DFT results

Q: What does r²SCAN+rVV10 give for C4H12Cl3N4O2Rh [P-1]?
A: The conduction-band effective mass 16° off the bc-plane normal is 6.3 m_0 and the electron effective mass along an axis tilted 13 degrees from [011] is 10 m_0.

Task: estimate the r²SCAN+rVV10 result for Al2 Bi1 In1 Se6 [C2/c].
Answer: electron density-of-states effective mass 1.6 m_0, effective conduction band density of states (300 K) 5.1e+19 cm^-3, ΔE to next CB 0.48 eV, effective mass (holes) 0.82 m_0, density of states effective mass of holes 0.86 m_0 and N_V (300 K) 2e+19 cm^-3

Task: estimate the r2SCAN result for Cu1 Li4 O6 Te1 [C2].
Answer: electron density-of-states effective mass 16 m_0, effective conduction band density of states (300 K) 1.6e+21 cm^-3, energy of the next same-spin conduction band above the lowest conduction band 1.63 eV, effective mass (holes) 22 m_0, density of states effective mass of holes 14 m_0 and N_V (300 K) 1.4e+21 cm^-3

Task: estimate the r²SCAN+rVV10 result for Bi2 Ga1 La7 N2 [I4/mmm].
Answer: average QTAIM charge of La 1.28 e, average QTAIM charge of Ga -1.84 e, average QTAIM charge of Bi -1.74 e and average QTAIM charge of N -1.82 e